DFT results

PBEsol+SOC gives VHfWO6 (P312, #149) (remark: not the ground state) a magnetic moment per atom of 0.3 μB/atom. PBEsol predicts that Fr2MnI2Cl4 (I4/mmm) (-1% biaxial strain in the (001) plane) has a magnetic moment per atom of 0.3 μB/atom. HSE06 gives ilmenite-type MnNaCl3 a magnetic moment per atom of 1.0 μB/atom. LDA predicts that Fe5W (P-62m, #189) (on the lattice of WNi5) has a magnetic moment per atom of 0.0 μB/atom. vdW-DF-cx predicts that Mn3CrTa2 (R-3m, #166) has a magnetic moment per atom of 0.4 μB/atom. HSE06 gives Pt8CuCo (Cmmm, #65) a magnetic moment per atom of 0.6 μB/atom. r²SCAN predicts that NiCoLaP2 (I-4m2, #119) (+1% biaxial strain in the (001) plane) has a magnetic moment per atom of 0.4 μB/atom. MS-PBEl gives AgFeBa2O6 (Fm-3m, #225) (remark: not the ground state) a magnetic moment per atom of 0.3 μB/atom. PBEsol+SOC predicts that ordered GdP0.75Sb0.25 (Cmmm, #65) has a magnetic moment per atom of 3.5 μB/atom. r²SCAN gives Ca2FeN2 (C2/m) (remark: not the ground state) a magnetic moment per atom of 0.4 μB/atom. r²SCAN predicts that ZrTiMn4 (F-43m) (remark: doubtful) has a magnetic moment per atom of 0.8 μB/atom. HISS gives Ba3Eu3Ca2Mg4 (I4/mmm) (remark: not the ground state) a magnetic moment per atom of 1.9 μB/atom. r²SCAN+SOC predicts that ZnCoEr (Imma, #74) has a magnetic moment per atom of 1.3 μB/atom. r²SCAN gives PdNi2Cr (P4/mmm, #123) a magnetic moment per atom of 0.6 μB/atom. HSE06 gives L12 Pd3Cr (+2.25% shear strain between [110] and [001]) (remark: not the ground state) a magnetic moment per atom of 0.9 μB/atom. HSE06 gives FeRe3B4 (Pm, #6) a magnetic moment per atom of 0.4 μB/atom.